Calculated properties

crystal, symmetry, case, theory, remark, result
rhombohedral MgZnSe2, No. 160, -, PET-OMat-S (machine-learned potential), -, V/N 25 A^3/atom
trigonal RbNiSbF6, No. 143, -, r2SCAN, doubtful, average electron effective mass 5.16 m₀
cubic WCu3, No. 221, -, PBEsol, -, average DOS within approximately ±0.2 eV of the Fermi level 1.655 states/eV per atom; average electron speed at the Fermi level 1.935 10⁵ m/s; spin polarization ratio near the Fermi energy -19.73 %; maximum site-projected spin moment 0.436 μ_B; direction-averaged Drude plasma frequency 4.345 eV
tetragonal Ca2MgNAs, No. 123, -, SCAN+rVV10, -, V/N 19 A^3/atom
Ti2Cd, C2/m, -, HSEsol, -, frequency of the highest optical mode at Γ in the computed cell 329.4 cm⁻¹
orthorhombic SnSi3, No. 44, -1.6% [001] uniaxial strain, CHGNet 0.3.0 (machine-learned potential), -, lowest Γ-point phonon frequency excluding acoustic modes (imaginary reported as negative) 13.82 cm⁻¹
hexagonal AgCuAl2O4, No. 187, under biaxial strain of +0.5% in the (0001) plane, rMS-RPBEl, -, V/N 11 A^3/atom
tetragonal NiCo2Pt, No. 123, -, PBEsol+DMFT, -, calculated Eg 0.0 eV